First-principles data

| formula | space group | theory | maximum phonon frequency [cm-1] | highest long-wavelength LO phonon frequency ωLO [cm-1] | first moment of the normalized phonon density of states [cm-1] | Debye temperature from the first moment of the phonon density of states [K] | widest phononic band gap [cm-1] | zero-point energy (ZPE) [meV/atom] |
|---|---|---|---|---|---|---|---|---|
| Cu2InAlSe2S2 | C2 | r2SCAN meta-GGA | 431 | 431 | 189 | 363 | 37 | 35.2 |